First-principles data

Q: What does LAK on r²SCAN geometries give for an O atom (bonded to 3 In and 1 Ga; 3.47 Å from the defect) at an O vacancy holding two H (charge +2; as one H on metal and a hydroxyl; the missing O was bonded to 1 In, 1 Ga and 1 Zn; nearest metals Zn at 1.9 Å, Ga at 2.0 Å, In at 2.5 Å, Ga at 2.7 Å and Ga at 3.1 Å) in InGaZnO₄ in the amorphous state (remark: such values missed their lab check; a learned potential made the glass; the sign means little, as η is near 1)?
A: The NQCC C_Q for ¹⁷O is -2.13 MHz.